Simulation summary

rev-vdW-DF2 gives an ordered monolayer of the carboxylic acid C13H26O2 (R-COOH → RCOO* + ½ H2, R = dodecyl) on bare Ir(111) (remark: this kind of calculation missed its lab check) a grafting density giving the lowest per-molecule energy (of 3.93, 4.49 and 5.24) of 4.49 molecules/nm². rev-vdW-DF2 predicts that an ordered monolayer of the thiol C6H5F9S (R-SH → RS* + ½ H2, R = 1H,1H,2H,2H-perfluorohexyl) on bare NiAl(110) (remark: this kind of calculation missed its lab check) has a grafting density giving the lowest per-molecule energy (of 2.47, 2.89 and 3.46) of 3.46 molecules/nm². BEEF-vdW on rev-vdW-DF2 geometries gives an ordered monolayer of the thiol C12H23F3S (R-SH → RS* + H*, R = 12,12,12-trifluorododecyl, H* on a surface anion) on unfunctionalized GaN(10-10) (remark: this kind of calculation missed its lab check) a grafting density giving the lowest per-molecule energy (of 2.43, 3.04 and 4.06) of 2.43 molecules/nm². r2SCAN+rVV10 on rev-vdW-DF2 geometries predicts that an ordered monolayer of the carboxylic acid C11H5F17O2 (R-COOH → RCOO* + ½ H2, R = 1H,1H,2H,2H-perfluorodecyl) on clean silver (111) surface (remark: this kind of calculation missed its lab check) has a grafting density giving the lowest per-molecule energy (of 2.32, 2.78 and 3.47) of 3.47 molecules/nm². rev-vdW-DF2 predicts that an ordered monolayer of the thiol C11H22S (R-SH → RS* + H*, R = undec-10-enyl, H* on a surface anion) on unfunctionalized AlN(10-10) (remark: this kind of calculation missed its lab check) has a grafting density giving the lowest per-molecule energy (of 2.59, 3.24 and 4.32) of 3.24 molecules/nm². optB88-vdW on rev-vdW-DF2 geometries predicts that an ordered monolayer of the thiol C2H6S (R-SH → RS* + H*, R = ethyl, H* on a surface anion) on pristine (110) surface of rutile TiO2 (remark: this kind of calculation missed its lab check; sensitive to the slab's thickness; at one density or more, not every molecule is bonded to the surface; at one density or more, protons moved, so the layer isn't quite the equation's product) has a grafting density giving the lowest per-molecule energy (of 2.61, 3.49 and 5.23) of 2.61 molecules/nm².